Simulation summary

Q: What does r²SCAN give for a (112)-oriented AuPtEr2 surface (Pmc21, #26)?
A: The γ_surf is 1.28 J/m^2.

Task: estimate the r²SCAN result for a (001)-oriented CoLi4TeO6 surface (C2, #5).
Answer: γ_surf 0.89 J/m^2

Task: estimate the GGA-PBEsol result for the (110) surface of Pr2PdGa7 (P-4m2).
Answer: γ_surf 1.04 J/m^2

Q: What does r²SCAN give for a (121)-oriented Sn2ZnBeAs4 surface (I-4, #82)?
A: The γ_surf is 0.78 J/m^2.

Q: What does r2SCAN+rVV10 give for a (10-2)-oriented NdBr2Cl surface (Pm, #6)?
A: The γ_surf is 0.26 J/m^2.

Q: What does r2SCAN+rVV10 give for a (201)-oriented sodium silicide surface (C2/c, #15)?
A: The γ_surf is 0.43 J/m^2.

Task: estimate the r²SCAN result for a (110)-oriented In3AuO6 surface (P-1, #2).
Answer: γ_surf 0.78 J/m^2

Q: What does r²SCAN give for a (110)-oriented Cr2MgSe4 surface (Fd-3m, #227)?
A: The γ_surf is 0.82 J/m^2.

Task: estimate the r2SCAN+rVV10 result for the (001) surface of α-V2O5 (Pmmn).
Answer: γ_surf 0.26 J/m^2

Task: estimate the r2SCAN+rVV10 result for the (103) surface of TaI2Br2 (Immm).
Answer: γ_surf 0.23 J/m^2

Task: estimate the r2SCAN+rVV10 result for the (001) surface of BaGe2O5 (Cmce).
Answer: γ_surf 0.54 J/m^2

Q: What does r²SCAN give for a (111)-oriented SnNiMn surface (F-43m, #216)?
A: The γ_surf is 1.22 J/m^2.

Task: estimate the r²SCAN result for a (10-10)-oriented InSiO3 surface (P-31m, #162).
Answer: γ_surf 0.96 J/m^2

Task: estimate the r2SCAN+rVV10 result for a (11-1)-oriented SnLa2O5 surface (C2/c, #15).
Answer: γ_surf 0.97 J/m^2

Task: estimate the r²SCAN result for a (112)-oriented AgCu6 surface (Immm, #71).
Answer: γ_surf 1.47 J/m^2

Q: What does r²SCAN give for a (001)-oriented CuCsSe2 surface (P21/c, #14)?
A: The γ_surf is 0.21 J/m^2.

Q: What does r²SCAN give for the (111) surface of Nb3Al2C (P4132)?
A: The γ_surf is 2.49 J/m^2.

Task: estimate the r2SCAN+rVV10 result for a (130)-oriented AuRbS3 surface (C2/c, #15).
Answer: γ_surf 0.27 J/m^2

Task: estimate the r²SCAN result for a (001)-oriented Ga4Mg2La surface (Immm, #71).
Answer: γ_surf 0.80 J/m^2

Task: estimate the r²SCAN result for the (100) surface of La2Sc2O (P4/mmm).
Answer: γ_surf 1.09 J/m^2

Q: What does r²SCAN give for a (103)-oriented GaIrSc2 surface (P4/mmm, #123)?
A: The γ_surf is 1.45 J/m^2.

Task: estimate the r²SCAN result for the (11-20) surface of Be2SiO4 (R-3).
Answer: γ_surf 1.79 J/m^2

Q: What does r²SCAN give for a (110)-oriented dihafnium silicide surface (I4/mcm, #140)?
A: The γ_surf is 2.66 J/m^2.

Task: estimate the r²SCAN result for a (102)-oriented GaInAg2S4 surface (I-4, #82).
Answer: γ_surf 0.50 J/m^2